DFT results

When cubic Ge(111) with an orthorhombic Al4CO4(110) overlayer is calculated with r²SCAN+rVV10, the work per unit area to separate the interface into two free surfaces is 0.901 J m-2, the shortest nearest-neighbor distance across the interface is 1.90 Å and the interface dipole potential step ΔV is 0.209 eV. We ran r²SCAN+rVV10 on trigonal CaZn2As2(0001) with a hexagonal CaAgP(0001) overlayer, coincidence cell 2 and found that its work per unit area to separate the interface into two free surfaces is 1.01 J m-2, its shortest nearest-neighbor distance across the interface is 2.33 Å and its interface dipole potential step ΔV is -1.71 eV. We ran r²SCAN+rVV10 on tetragonal RbAgO(110) with an orthorhombic CuSe2(010) overlayer, coincidence cell 3 (remark: this method failed a lab check: work of separation) and found that its work per unit area to separate the interface into two free surfaces is 0.359 J m-2. When cubic SrS(100) with a tetragonal Ba3In2O6(001) overlayer, coincidence cell 2 is calculated with r²SCAN+rVV10, the work per unit area to separate the interface into two free surfaces is 0.553 J m-2, the shortest nearest-neighbor distance across the interface is 2.63 Å and the interface dipole potential step ΔV is -0.761 eV. When tetragonal Nb5Te4(110) with a tetragonal Ti5Te4(110) overlayer, coincidence cell 2 is calculated with r²SCAN+rVV10, the work per unit area to separate the interface into two free surfaces is 1.26 J m-2, the shortest nearest-neighbor distance across the interface is 2.71 Å and the junction contact potential is -0.0907 eV. We ran r²SCAN+rVV10 on cubic Cu3TaS4(110) with a cubic Pt(110) overlayer, coincidence cell 2 and found that its shortest nearest-neighbor distance across the interface is 2.30 Å and its interface dipole potential step ΔV is -0.635 eV. When orthorhombic LaAsTe(001) with a hexagonal Cd(10-10) overlayer is calculated with r²SCAN+rVV10, the shortest nearest-neighbor distance across the interface is 2.76 Å and the interface dipole potential step ΔV is 0.229 eV. When rhombohedral Y6WO12(10-11) with a cubic Au(111) overlayer is calculated with r²SCAN+rVV10 (remark: this method failed a lab check: work of separation), the work per unit area to separate the interface into two free surfaces is 0.924 J m-2. When cubic Y2Ti2O7(110) with a cubic HfB12(110) overlayer is calculated with r²SCAN+rVV10 (remark: this method failed a lab check: work of separation), the work per unit area to separate the interface into two free surfaces is 1.89 J m-2. When cubic Si(110) with an orthorhombic RuSb2(110) overlayer is calculated with r²SCAN+rVV10, the work per unit area to separate the interface into two free surfaces is 1.59 J m-2, the shortest nearest-neighbor distance across the interface is 2.52 Å and the interface dipole potential step ΔV is -0.624 eV. When cubic CaO(100) with a tetragonal Sr4As2O(001) overlayer is calculated with r²SCAN+rVV10, the work per unit area to separate the interface into two free surfaces is 0.652 J m-2, the shortest nearest-neighbor distance across the interface is 2.56 Å and the interface dipole potential step ΔV is 1.08 eV. When C2/m Ni3Sn4(001) on P-4m2 InGaAs2(100) [zincblende (110)] is calculated with r²SCAN+rVV10 (remark: this method failed a lab check: work of separation), the work per unit area to separate the interface into two free surfaces is 1.20 J m-2.